Computed values

PET-OMAD-S+D3(BJ) (machine-learned potential) run on Sn3Ge3N8 in P-6 finished: bulk elastic modulus = 99 GPa
rev-vdW-DF2 run on cubic Cu in Fm-3m finished: bulk elastic modulus = 149 GPa [experiment: bulk modulus 140 GPa (293 K, soft)]
PET-OMat-S (machine-learned potential) run on tetragonal TaRuCo2 in P4/mmm finished: bulk elastic modulus = 235 GPa
PET-OMat-S (machine-learned potential) run on TiTa2CN2 in P-3m1 finished: bulk elastic modulus = 284 GPa
PET-OMAD-S+D3(BJ) (machine-learned potential) run on trigonal Al3PAsSb in P3m1 finished: bulk elastic modulus = 69 GPa
DFT-PBE run on orthorhombic ordered Sn0.5Ge0.5O2 in Cmmm finished: bulk elastic modulus = 188 GPa
DFT-PBEsol run on trigonal YSc2N3 in P-3m1 finished: bulk elastic modulus = 195 GPa
DFT-PBEsol run on CuPt-type In0.5Ga0.5As finished: bulk elastic modulus = 60 GPa
DFT-PBE run on trigonal ScGaAl2N4 in P3m1 finished: bulk elastic modulus = 168 GPa
SevenNet-l3i5 (machine-learned potential) run on NiPtAl3 in P3m1 finished: bulk elastic modulus = 153 GPa
DFT-PBEsol run on cubic Cs2CdPbI6 in Fm-3m finished: bulk elastic modulus = 20 GPa
PET-OMat-S (machine-learned potential) run on orthorhombic Pt4Ni2Ge2Si in Amm2 finished: bulk elastic modulus = 172 GPa
PET-OMat-S (machine-learned potential) run on monoclinic Ni4Al2BiSb in Pm finished: bulk elastic modulus = 115 GPa
DFT-PBEsol run on cubic InAlO3 in Pm-3m finished: bulk elastic modulus = 195 GPa
PET-MAD-S 1.6 (machine-learned potential) run on lonsdaleite Ge finished: bulk elastic modulus = 60 GPa [experiment: Ge (4-coordinated, Fd-3m): bulk modulus 75 GPa]
PET-OMAD-S+D3(BJ) (machine-learned potential) run on In2TeSe in R3m finished: bulk elastic modulus = 33 GPa